DFT results

When oxygen interstitial defect in a-Ga-Zn-O, Ga/Zn = 2/1 is calculated with r2SCAN (remark: a learned potential made the glass; not checked against measurements; a lower hop is often missed), the standard deviation over sites of the lowest single-hop barrier (charge -2, the spare oxide ion moves on) is 0.37 eV.
We ran HISS on an O vacancy with one H inside, in amorphous InSnO (cation ratio In:Sn = 9:1) (remark: a learned potential made the glass; not checked against measurements; in r2SCAN it would probably ionise first at most sites) and found that its site-to-site spread (SD) of the lowest single-jump barrier, metal-site H to OH, q = +1 is 0.33 eV and its σ of the lowest single-hop Em over sites (H transfer from metal to metal, charge +1) is 0.83 eV.
We ran r2SCAN on oxygen interstitial defect in a-In-Zn-O, In/Zn = 1/3 (remark: a learned potential made the glass; not checked against measurements; it may sooner change its charge at most sites; a lower hop is often missed) and found that its standard deviation over sites of the lowest single-hop barrier (charge 0, the O-O bond passes to another pair of O) is 0.26 eV.
When fluorine incorporated in place of oxygen in an amorphous Ga-Zn-O network (Ga-to-Zn ratio of 1 to 1) is calculated with HISS (remark: a learned potential made the glass; not checked against measurements; a lower hop is often missed; one hop doesn't show how mobile it is), the σ over sites of the minimum single-hop migration barrier, F at q = +1 is 0.47 eV.
We ran HSE06 on V_O containing one H in amorphous In_3Ga_2Zn_1O_x (remark: a learned potential made the glass; not checked against measurements; in r2SCAN it would probably ionise first at some sites) and found that its site-to-site spread (SD) of the lowest single-jump barrier, metal-site H to OH, q = +1 is 0.31 eV.
When hydrogen interstitial defect in a-Ga-Sn-O, Ga/Sn = 1/1 is calculated with HISS (remark: a learned potential made the glass; not checked against measurements), the standard deviation over sites of the lowest single-hop barrier for proton transfer to another O, charge +1 is 0.30 eV.
When H_i in a-Al-Sn-Zn-O (Al:Sn:Zn = 1:2:4) is calculated with r2SCAN (remark: a learned potential made the glass; not checked against measurements; in r2SCAN it would probably ionise first at some sites), the σ of the lowest single-hop Em over sites (H transfer from metal to metal, charge -1) is 0.37 eV.
When interstitial O in amorphous In-Ga-Zn oxide (In:Ga:Zn = 1:1:2) is calculated with HSE06 (remark: a learned potential made the glass; not checked against measurements; it may sooner change its charge at most sites; a lower hop is often missed), the standard deviation over sites of the lowest single-hop barrier (charge 0, the O-O bond passes to another pair of O) is 0.21 eV.
We ran r2SCAN on V_O in amorphous In-Sn-O (In:Sn = 5:1 at. ratio) (remark: a learned potential made the glass; not checked against measurements) and found that its standard deviation across sites of the minimum activation energy for a single vacancy jump, in the +2 charge state is 0.37 eV.
We ran HSE06 (relaxed in HSE06) on fluorine interstitial in a-InGaZnO4 (remark: a learned potential made the glass; not checked against measurements; a lower hop is often missed; one hop doesn't show how mobile it is) and found that its σ over sites of the minimum single-hop migration barrier, F at q = -1 is 0.38 eV.
When an O vacancy with one H inside, in amorphous SnZnO (cation ratio Sn:Zn = 2:1) is calculated with DD-PBE0 (remark: a learned potential made the glass; not checked against measurements; in r2SCAN it would probably ionise first at some sites), the site-to-site spread (SD) of the lowest single-jump barrier, metal-site H to OH, q = +1 is 0.59 eV.
When O_i in a-In-Ga-Zn-O (In:Ga:Zn = 1:3:2) is calculated with HSE06 (relaxed in HSE06) (remark: a learned potential made the glass; not checked against measurements; it may sooner change its charge at most sites; a lower hop is often missed), the standard deviation over sites of the lowest single-hop barrier (charge 0, the O-O bond passes to another pair of O) is 0.23 eV.
We ran DD-PBE0 on interstitial H in amorphous Sn-Zn oxide (Sn:Zn = 1:1) (remark: a learned potential made the glass; not checked against measurements; in r2SCAN it would probably ionise first at some sites) and found that its σ of the lowest single-hop Em over sites (H transfer from metal to metal, charge -1) is 0.47 eV.
When Cl_i in a-In-Ga-Zn-O (In:Ga:Zn = 1:3:6) is calculated with DD-PBE0 (remark: a learned potential made the glass; not checked against measurements; a lower hop is often missed; one hop doesn't show how mobile it is), the σ over sites of the minimum single-hop migration barrier, Cl at q = -1 is 0.28 eV.
When oxygen vacancy in 3:1:2 amorphous In-Ga-Zn oxide (In:Ga:Zn cation ratio) is calculated with DD-PBE0 (remark: a learned potential made the glass; not checked against measurements; only 10 of 28 sites gave a value; in r2SCAN it would probably ionise first at most sites; a larger cell would probably lower r2SCAN's barrier at most sites), the standard deviation across sites of the minimum activation energy for a single vacancy jump, in the 0 charge state is 0.35 eV.
When interstitial H in amorphous In-Mg-Zn oxide (In:Mg:Zn = 3:1:2) is calculated with r2SCAN (remark: a learned potential made the glass; not checked against measurements; in r2SCAN it would probably ionise first at some sites), the σ of the lowest single-hop Em over sites (H transfer from metal to metal, charge -1) is 0.34 eV.
When interstitial O in amorphous In-Ga-Zn oxide (In:Ga:Zn = 2:1:3) is calculated with HISS (remark: a learned potential made the glass; not checked against measurements; it may sooner change its charge at some sites; a lower hop is often missed; the sites that gave a value needn't be typical), the standard deviation over sites of the lowest single-hop barrier (charge -2, the spare oxide ion moves on) is 0.53 eV.